Computed values

- CoNiSb (P4/nmm): r2SCAN bulk resistivity times mean free path along the axis where the product is largest 27.1 ×10⁻¹⁶ Ω m²
- CsPd2Hg (R-3m): r2SCAN bulk resistivity times mean free path along the axis where the product is largest 138 ×10⁻¹⁶ Ω m²
- InMg14Zn (P4/mmm): r2SCAN bulk resistivity times mean free path along the axis where the product is largest 10.6 ×10⁻¹⁶ Ω m²
- Rh5Ir (Amm2): r2SCAN bulk resistivity times mean free path along the axis where the product is largest 6.10 ×10⁻¹⁶ Ω m²
- AgAlCu2 (Pmmn): r2SCAN bulk resistivity times mean free path along the axis where the product is largest 9.40 ×10⁻¹⁶ Ω m²
- Mn2NNiPt (P4/mmm): r2SCAN bulk resistivity times mean free path along the axis where the product is largest 22.4 ×10⁻¹⁶ Ω m²
- GaIr4Sc5 (P4/mmm): r2SCAN bulk resistivity times mean free path along the axis where the product is largest 25.1 ×10⁻¹⁶ Ω m²
- As4Ni3PdTi3 (Pm): r2SCAN bulk resistivity times mean free path along the axis where the product is largest 134 ×10⁻¹⁶ Ω m²
- V6Ga7 (Cm): r2SCAN bulk resistivity times mean free path along the axis where the product is largest 70.5 ×10⁻¹⁶ Ω m², transport spin polarization P_t 36 %
- N8Np3PaSr4 (R-3m): r2SCAN bulk resistivity times mean free path along the axis where the product is largest 114 ×10⁻¹⁶ Ω m², transport spin polarization P_t 100 %
- N5O3Sc8 (R-3m): r2SCAN bulk resistivity times mean free path along the axis where the product is largest 13.2 ×10⁻¹⁶ Ω m²
- BaSn4Sb2 (R-3m): r²SCAN+rVV10 bulk resistivity times mean free path along the axis where the product is largest 48.4 ×10⁻¹⁶ Ω m²
- Y (Fmm2): r2SCAN bulk resistivity times mean free path along the axis where the product is largest 334 ×10⁻¹⁶ Ω m²
- Cr3Sn2V3 (R32): r2SCAN bulk resistivity times mean free path along the axis where the product is largest 35.6 ×10⁻¹⁶ Ω m², transport spin polarization P_t -13 %
- La2Mg4PtRu (Amm2): r2SCAN bulk resistivity times mean free path along the axis where the product is largest 46.2 ×10⁻¹⁶ Ω m²
- HfN5Ti5 (C2/m): r2SCAN bulk resistivity times mean free path along the axis where the product is largest 19.0 ×10⁻¹⁶ Ω m²
- La3AgIn3Ge2 (P-62m): r2SCAN bulk resistivity times mean free path along the axis where the product is largest 30.8 ×10⁻¹⁶ Ω m²
- MnNiP (P-62m): r2SCAN bulk resistivity times mean free path along the axis where the product is largest 51.1 ×10⁻¹⁶ Ω m²
- Al5Fe2Ti (I4/mmm): r2SCAN bulk resistivity times mean free path along the axis where the product is largest 34.1 ×10⁻¹⁶ Ω m², transport spin polarization P_t 48 %
- CrFeNi3 (C2/m): r2SCAN bulk resistivity times mean free path along the axis where the product is largest 36.8 ×10⁻¹⁶ Ω m²
- Al3RuSi2Y3 (P-62m): r2SCAN bulk resistivity times mean free path along the axis where the product is largest 47.4 ×10⁻¹⁶ Ω m²
- Ca4Pd3Ga (Pmm2): r2SCAN bulk resistivity times mean free path along the axis where the product is largest 55.2 ×10⁻¹⁶ Ω m²
- Ga2LaNiPt (P4/nmm): r2SCAN bulk resistivity times mean free path along the axis where the product is largest 33.3 ×10⁻¹⁶ Ω m²
- In2Pd4Zr3 (P-3m1): r2SCAN bulk resistivity times mean free path along the axis where the product is largest 30.5 ×10⁻¹⁶ Ω m²
- AgAsSe (Pnma): r²SCAN+rVV10 bulk resistivity times mean free path along the axis where the product is largest 539 ×10⁻¹⁶ Ω m²
- YPd2Sn2 (I4/mmm): r2SCAN bulk resistivity times mean free path along the axis where the product is largest 15.6 ×10⁻¹⁶ Ω m²
- SrLaPt (P4/mmm): r2SCAN bulk resistivity times mean free path along the axis where the product is largest 28.4 ×10⁻¹⁶ Ω m²
- AlNbZr2 (Cmcm): r2SCAN bulk resistivity times mean free path along the axis where the product is largest 20.9 ×10⁻¹⁶ Ω m²
- CoRuSn4 (I422): r2SCAN bulk resistivity times mean free path along the axis where the product is largest 26.1 ×10⁻¹⁶ Ω m²
- Mg3Ti2Zr2 (Cmmm): r2SCAN bulk resistivity times mean free path along the axis where the product is largest 50.5 ×10⁻¹⁶ Ω m²
- Bi4Pd2Sr3 (C2/m): r²SCAN+rVV10 bulk resistivity times mean free path along the axis where the product is largest 297 ×10⁻¹⁶ Ω m²
- Pt2ScZn2Zr (P-3m1): r2SCAN bulk resistivity times mean free path along the axis where the product is largest 12.9 ×10⁻¹⁶ Ω m²